Computed values

We ran r2SCAN on CaZnOS (calcium zinc oxysulfide) [P6$_3$mc] and found that its volume per atom is 17.3 Å³ per atom.